At the PBEsol level, tetragonal Al3CoCuIr (P4mm) shows a net spin moment of 0.05 μB/atom.